First-principles data

HSE12s run on scandium(III) telluride (P21/m), (010) surface, 6.1 Å film finished: E_vac − E_CBM = 4.13 eV
hybrid DFT (HSE06) run on Co2Pt, (001) film, about 11 Å thick (remark: doubtful) finished: degree of spin polarisation around E_F = -31.46 %
PET-MAD-S 1.6 (machine-learned potential) run on BaY3Ru (Pmma) finished: bulk elastic modulus = 24 GPa
PET-OMat-S (machine-learned potential) run on Ti4Ta4C7N (I-42m), middle pair finished: energy of the pair relative to the two isolated defects = 0.019 eV
rMGGAC run on Rb2PdCl3I (Amm2) (remark: doubtful) finished: hole effective mass (harmonic mean over directions) = 2.479 m_0
hybrid DFT (HSE06) run on Cs2CaCdI6, (10-10) film, about 7 Å thick finished: E_vac − E_CBM = 2.37 eV
DFT-PBEsol run on Zr3RuFe2 (P4/mmm), neutral Zr vacancy defect (VZr) (14-fold site), 24-atom cell (remark: doubtful: the average over energy may be far from the value at the Fermi level itself, and can even change the other way) finished: density of states within about 0.4 eV of the Fermi energy = 0.745 states/eV per atom
DFT-PBEsol run on BaAgSb (I41md) (remark: doubtful: the gap is so narrow that the bands may be crossed or inverted) finished: computed lowest direct band-gap energy E_dir = 0.264 eV